Calculated properties

Task: estimate the DFT-r2SCAN result for La on Hf's site next to Ta on Hf's site in HfO2 (space group Pca21) (remark: the host may rearrange around La_Hf–Ta_Hf(+2); the host may rearrange around La_Hf(+1)).
Answer: binding energy (positive if they attract) (La_Hf(+1) + Ta_Hf(+1) → La_Hf–Ta_Hf(+2)) 0.03 eV